DFT results

- C2/c Ta2O5(110) on Pnma MoO3(100): r2SCAN+rVV10 ideal work of separation (W_sep) 0.378 J m-2, minimum interfacial distance 2.24 Å, interface dipole Δ 0.301 eV
- CaF₂(110)/BaO₂(001) interface: r2SCAN+rVV10 ideal work of separation (W_sep) 0.882 J m-2, minimum interfacial distance 2.28 Å, interface dipole Δ -0.352 eV
- Hf(0001)/TiO₂(112) [I4₁/amd] interface: r2SCAN+rVV10 (remark: this method failed a lab check: work of separation) ideal work of separation (W_sep) 3.05 J m-2
- P4/nmm BiOCl(001) on R-3m RbYS2(11-20): r2SCAN+rVV10 ideal work of separation (W_sep) 0.329 J m-2, minimum interfacial distance 2.90 Å, interface dipole Δ 0.393 eV
- LiBr(100)/ZnAl₂Se₄(001) interface, fit 2: r2SCAN+rVV10 ideal work of separation (W_sep) 0.341 J m-2, minimum interfacial distance 2.45 Å, interface dipole Δ -2.12 eV
- Cs(110)/V₈N(100) interface, fit 2: r2SCAN+rVV10 ideal work of separation (W_sep) 1.06 J m-2, minimum interfacial distance 3.52 Å, Φ(Cs) − Φ(V₈N) -2.64 eV
- YScO₃(110)/YTaO₄(001) interface: r2SCAN+rVV10 ideal work of separation (W_sep) 2.17 J m-2, minimum interfacial distance 2.12 Å, interface dipole Δ -0.767 eV
- BaS(100)/TlSbTe₂(101̄4) interface: r2SCAN+rVV10 ideal work of separation (W_sep) 0.607 J m-2, minimum interfacial distance 3.07 Å, interface dipole Δ -1.38 eV
- P42/mnm RuO2(110) on Fm-3m Ag(100), fit 2: r2SCAN+rVV10 ideal work of separation (W_sep) 1.46 J m-2, minimum interfacial distance 2.14 Å, Φ(RuO₂) − Φ(Ag) 1.20 eV
- InSe(0001) [P6₃/mmc]/Zn₃Mo₂O₉(001) interface: r2SCAN+rVV10 ideal work of separation (W_sep) 0.339 J m-2, minimum interfacial distance 2.81 Å, interface dipole Δ -0.616 eV
- P63/mmc YSF(10-10) on I4/mmm K2MgH4(001): r2SCAN+rVV10 ideal work of separation (W_sep) 0.321 J m-2, minimum interfacial distance 2.33 Å, interface dipole Δ 0.891 eV
- Cmce P(010) on P63/mmc MoSe2(0001): r2SCAN+rVV10 ideal work of separation (W_sep) 0.376 J m-2, minimum interfacial distance 3.47 Å, interface dipole Δ 0.0826 eV